According to PBEsol on HSE06 geometries, substitutional Pd on the Sn site in cassiterite (SnO2) (charge -1, spin 1/2, about C2h symmetry, nucleus: Sn with 6 O at 2.05 to 2.09 Å, 3.68 Å from the atom with the most spin, mean of 2 alike) (remark: rough, as it's sensitive to the k-mesh; the isotropic part lacks core polarization) has an isotropic ¹¹⁹Sn hyperfine coupling a of -136 MHz and an axial ¹¹⁹Sn hyperfine coupling b (A∥ = a + 2b) of -0.87 MHz.